DFT (LDA) predicts that Zr3Ti2NbSn2Pb (Amm2) (remark: doubtful: it includes the strain energy of another functional's geometry) has an excess enthalpy over a mechanical mixture of P-62m Zr3Ti3Sn2Pb and P-62m Zr3Nb3Sn2Pb of -17.82 meV atom⁻¹.